- Ga₄PAs₂Sb (No. 25): DFT-PBEsol polycrystalline shear wave velocity 2.837 km/s, Debye temperature from elastic constants 327.9 K
- Hg₄As₅P₃ (No. 1): PET-OMat-S (machine-learned potential) polycrystalline shear wave velocity 1.759 km/s, Debye temperature from elastic constants 194.3 K